[SevenNet-l3i5 (machine-learned potential)] tetragonal Cr₄Ga(101) surface in No. 87, 7.9 Å film: specific surface energy = 3.20 J m⁻²
[PET-OMAD-S+D3(BJ) (machine-learned potential)] Ca2ZnNAs in P21/m, (010) surface, 7.6 Å film: specific surface energy = 1.40 J m⁻²
[r2SCAN] GaAl4As2Sb3 in I-4m2, (100) surface, 6.3 Å film: specific surface energy = 0.71 J m⁻²
[PBEsol] rhombohedral RhCo₂Al₄(11-20) surface in No. 166, 10.2 Å film: specific surface energy = 2.06 J m⁻²
[r2SCAN] Cd3ZnS2Te2 in P3m1, (11-20) surface, 6.4 Å film: specific surface energy = 0.30 J m⁻²
[PET-OMat-S (machine-learned potential)] tetragonal MnSn₄Te₅(110) surface in No. 79, 13.8 Å film (remark: not the ground state): specific surface energy = 0.18 J m⁻²
[r2SCAN+D3(BJ)] monoclinic Ti₃VC₂N₂(010) surface in No. 12, 6.0 Å film: specific surface energy = 3.54 J m⁻²
[WC] orthorhombic AgAl₃(010) surface in No. 59, 8.0 Å film (remark: doubtful: it includes the strain energy of another functional's geometry): specific surface energy = 1.11 J m⁻²
[PBEsol] monoclinic Y₆BiSe₅(010) surface in No. 12, 6.1 Å film: specific surface energy = 1.01 J m⁻²
[r2SCAN] RuPt in P4/mmm, (110) surface, 5.7 Å film: specific surface energy = 2.58 J m⁻²
[r2SCAN] orthorhombic V₃GaC(110) surface in No. 63, 8.5 Å film: specific surface energy = 2.96 J m⁻²
[PBEsol] Ga3PAs2 in Cmc21, (110) surface, 11.6 Å film: specific surface energy = 0.65 J m⁻²